Task: estimate the DFT (LDA) result for a two-dimensional crystal of Bi1 Sb1 Te4 Zn1.
Answer: VBM depth below vacuum 5.0 eV

Task: estimate the RPBE result for a sheet of ZrTiSeS3O2 (remark: doubtful).
Answer: VBM depth below vacuum 5.2 eV

Q: What does HSE06@PBE give for a two-dimensional crystal of Ga6 S3 Se2 Te1 (+1.6% uniaxial strain along a shortest lattice vector) (remark: doubtful)?
A: The VBM depth below vacuum is 6.5 eV.

Q: What does DFT (r2SCAN) give for a sheet of Mo2S3Se (remark: doubtful)?
A: The VBM depth below vacuum is 5.7 eV.

Q: What does WC give for a two-dimensional crystal of tin platinum sulfide (SnPtS4)?
A: The VBM depth below vacuum is 6.1 eV.

Q: What does DFT (LDA) give for a two-dimensional crystal of I4 In2 Nb1 P4 Ta1 (on the lattice of In2TaNbP4Br4) (remark: doubtful)?
A: The VBM depth below vacuum is 5.5 eV.

Task: estimate the hybrid DFT (HSE06) result for a sheet of SnSe2 (on the lattice of PtSe2).
Answer: VBM depth below vacuum 6.2 eV

Task: estimate the DFT (PBE) result for a two-dimensional crystal of magnesium tin oxide (Mg3SnO4) (remark: doubtful).
Answer: VBM depth below vacuum 5.1 eV

Task: estimate the HSEsol result for a two-dimensional crystal of Ga1 S1 Se1 Tl1 (remark: doubtful).
Answer: VBM depth below vacuum 6.1 eV

Task: estimate the LAK result for a two-dimensional crystal of tungsten molybdenum sulfide (WMoS4).
Answer: VBM depth below vacuum 6.0 eV

Task: estimate the RPBE result for a two-dimensional crystal of gallium(II) sulfide (+2.4% biaxial strain in its plane).
Answer: VBM depth below vacuum 6.0 eV

Q: What does rSCAN give for a sheet of In2TeSe (-2% biaxial strain in its plane) (remark: doubtful)?
A: The VBM depth below vacuum is 5.5 eV.

Q: What does PW91 give for a two-dimensional crystal of Ga2 In2 Se1 Te5 (remark: doubtful)?
A: The VBM depth below vacuum is 4.1 eV.

Task: estimate the DFT (LDA) result for a two-dimensional crystal of zirconium tin sulfide (ZrSnS4).
Answer: VBM depth below vacuum 6.7 eV

Task: estimate the DFT (LDA) result for a two-dimensional crystal of P1 Te2 V1 Zr1 (remark: doubtful).
Answer: VBM depth below vacuum 5.0 eV

Task: estimate the DFT (PBEsol) result for a two-dimensional crystal of Br1 Ga1 S1 (+0.5% biaxial strain in its plane).
Answer: VBM depth below vacuum 6.3 eV